Calculated properties

VSn2, (0001) film, about 7 Å thick, with Ge for the outermost Sn; HSE06 (remark: doubtful: the run may have ended in a false, metastable or unconverged electronic or spin state); DOS near E$_{F}$ (about ±0.2 eV): 0.384 states/eV per atom; spin polarization near the Fermi level: -22.44 %; largest single-site spin moment (m$_{max}$): 2.749 Bohr magnetons
Ga$_{4}$Te$_{5}$Se in P1; PET-OMat-S+D3(BJ) (machine-learned potential); K$_{0}$: 29 GPa
KLiCu2Cl4 in I222, neutral Cl vacancy, 32-atom cell; HSE06; average displacement of first-nearest-neighbor atoms away from the defect site: 0.619 Å; largest displacement of a host atom: 1.197 Å
InSbSe$_{2}$ in R$\bar{3}$m, P$_{Se}$ center, site fraction 1/14; r2SCAN; lattice constant a: 4.192 Å; lattice constant c: 21.05 Å; average bond length at the dopant site (6 nearest neighbors): 2.877 Å; atomic volume change ΔΩ/Ω$_{0}$: -2.252 %
KPdH(100) in Cmcm, slab thickness = 5.4 Å; r²SCAN+SOC; VBM depth below vacuum: 2.83 eV
VRh in P4/mmm, Cd$_{Rh}$ center, site fraction 1/16; HSE06; ΔE$_{sub}$: 1.36 eV
Al4AsP3 in Pm-3m; LDA; volume: 16.2 A^3/atom
Ti$_{3}$Ni$_{3}$Ge$_{2}$Si in P$\bar{6}$2m; PBEsol; calculated E$_{g}$: 0.00 eV
BaNbRhO6 in P312; SevenNet-0 (machine-learned potential); isotropic shear modulus μ (Hill approximation): 22.97 GPa; isotropic Young's modulus in the Voigt–Reuss–Hill (VRH) scheme: 62.55 GPa; stiffness matrix element C11: 130.1 GPa; stiffness matrix element C12: 79.89 GPa; stiffness matrix element C13: 53.17 GPa; stiffness matrix element C33: 81.36 GPa
BaO in P63/mmc, (10-10) surface, 3.9 Å film; r2SCAN; VBM depth below vacuum: 3.08 eV; vs experiment: BaO (Fm-3m): ionisation energy = 5 eV (photoemission threshold)
Zr$_{3}$PdCu$_{2}$Al$_{3}$ in P31m, Zr$_{Cu}^{×}$ center, 27-atom supercell; r²SCAN+rVV10; DOS near E$_{F}$ (about ±0.4 eV): 0.571 states/eV per atom
Ga$_{5}$P$_{4}$Sb in Cm, Pb$_{Ga}$ center (site 3 of 5), site fraction 1/15; HSE06; calculated widest band gap in the vicinity of the Fermi level: 0.679 eV; calculated E$_{LUMO}$ − E$_{HOMO}$: 0.000 eV
ZrIr2Si, (001) film, about 10 Å thick (on the ordered crystal's own axes), with Ni for the outermost Ir; MS-PBEl; calculated E$_{g}$: 0.00 eV
chalcopyrite AgAlS2 in I-42d, Ir substituting for Al, 1 in 8; DD-RSH-CAM; calculated E$_{LUMO}$ − E$_{HOMO}$: 0.000 eV; total spin moment m$_{s}$ of the cell: 2 Bohr magnetons; largest single-site spin moment (m$_{max}$): 1.205 Bohr magnetons
K$_{2}$Ag$_{2}$TiS$_{4}$ in C222, Ag$_{Ti}^{×}$ center, 36-atom supercell; r2SCAN; average displacement of first-nearest-neighbor atoms away from the defect site: 0.204 Å; largest displacement of a host atom: 0.212 Å
Zr$_{2}$Pd$_{2}$Cu$_{2}$GaAl in P$\bar{4}$m2, Pd$_{Ga}^{×}$ center, vs. pure elements, 32 atoms/cell; r2SCAN; E$_{f}$: 0.54 eV
Sr$_{2}$IrNi in R3m, V$_{Sr}^{×}$ center (site 2 of 2), 28-atom supercell; r²SCAN+rVV10; DOS near E$_{F}$ (about ±0.4 eV): 0.902 states/eV per atom; spin polarization near the Fermi level: -32.07 %; total spin moment m$_{s}$ of the cell: 3.702 Bohr magnetons; largest single-site spin moment (m$_{max}$): 0.383 Bohr magnetons
Ca$_{2}$Pd$_{3}$Sb$_{4}$ in I4/mmm, Pd$_{i}^{×}$ center, 36-atom supercell; r2SCAN; DOS near E$_{F}$ (about ±0.4 eV): 0.363 states/eV per atom
Pd$_{3}$In(0001) in P6$_{3}$/mmc, slab thickness = 20.4 Å; r2SCAN; calculated E$_{g}$: 0.00 eV
TaV$_{5}$C$_{4}$, (100) thin film, about 12 Å thick, orientation given in the ordered crystal's axes, with tungsten in place of the outermost vanadium; WC; DOS near E$_{F}$ (about ±0.2 eV): 0.652 states/eV per atom
SnWMoS6 in Cm; r²SCAN+D3(BJ); formation energy per atom: -0.65 eV per atom
PtTe$_{2}$ in C2/m, two-dimensional structure, 1 layer thick; rVV10; nearest-neighbor distance averaged over all atoms: 2.736 Å; thickness between the outermost atoms: 2.872 Å; lattice constant a: 4.034 Å
Ti$_{2}$VCN$_{2}$ in I4mm; vdW-DF2; DOS near E$_{F}$ (about ±0.4 eV): 0.571 states/eV per atom
ZnInGa(001) in C2/m, slab thickness = 11.9 Å; rev-vdW-DF2; work function: 4.14 eV
Sr$_{2}$GeO$_{4}$ in Fddd, In$_{Ge}$ center, site fraction 1/4; PBEsol; total spin moment m$_{s}$ of the cell: 1 Bohr magnetons; largest single-site spin moment (m$_{max}$): 0.151 Bohr magnetons
SnGe$_{3}$Si$_{2}$N$_{8}$ in R$\bar{3}$m, Si$_{Ge}^{×}$ center, 56-atom supercell; HSE06; calculated widest band gap in the vicinity of the Fermi level: 2.564 eV; calculated E$_{LUMO}$ − E$_{HOMO}$: 2.564 eV
Ni$_{6}$Zn$_{2}$Ge in P$\bar{6}$2m, V$_{Ni}^{×}$ center (13-fold site), 27-atom supercell; HSE06; DOS near E$_{F}$ (about ±0.4 eV): 0.439 states/eV per atom
Ga$_{3}$N$_{2}$P(100) in C2, slab thickness = 15.2 Å; OFR2; calculated minimum direct band gap: 1.144 eV
La$_{2}$ZnVO$_{6}$ in R$\bar{3}$; PBEsol; volume: 11.8 A^3/atom
LaCuO$_{3}$(010) in Pbcm, slab thickness = 12.6 Å; PBEsol; VBM depth below vacuum: 4.73 eV
HfIrGe in P6$_{3}$mc, Hf$_{Ge}^{×}$ center, 36-atom supercell; HISS; DOS near E$_{F}$ (about ±0.4 eV): 0.366 states/eV per atom
Ba2CoTaO6 in Fm-3m, W substituting for Ta, 1 in 4; PBEsol; DOS near E$_{F}$ (about ±0.4 eV): 0.416 states/eV per atom; spin polarization near the Fermi level: -59.31 %; total spin moment m$_{s}$ of the cell: 14.29 Bohr magnetons; largest single-site spin moment (m$_{max}$): 2.768 Bohr magnetons